Y2AuCuSi2 [P-6m2, hexagonal]
functional: DFT-HSE06
DOS within ~0.4 eV of EF: 0.348 states/eV per atom

ZrTiPd2, thin film exposing the (110) face, about 13 Å thick (on the ordered crystal's own axes), with Pt for the outermost Pd
functional: HISS
DOS within ~0.2 eV of EF: 0.674 states/eV per atom